{"formula": "CoAl₂O₄ (110) on AlP (110)", "xc": "r²SCAN+rVV10 with HSE06 band edges", "valence band offset E_v(CoAl₂O₄) − E_v(AlP) [eV]": -1.41, "conduction band offset E_c(CoAl₂O₄) − E_c(AlP) [eV]": 1.41}
{"formula": "Ag (100)/Ba₃In₂O₆ (001)", "xc": "r²SCAN+rVV10", "d_min (film–substrate) [Å]": 2.39, "dipole-induced potential shift at the interface [eV]": 1.44}
{"formula": "SrAg2F8", "sg": "I422", "xc": "r2SCAN", "atomic volume [Å3/atom]": 15.9}
{"formula": "K₂Te (111) on AgGaS₂ (103)", "xc": "r²SCAN+rVV10 with HSE06 band edges", "valence band offset E_v(K₂Te) − E_v(AgGaS₂) [eV]": 0.692, "conduction band offset E_c(K₂Te) − E_c(AgGaS₂) [eV]": 1.20}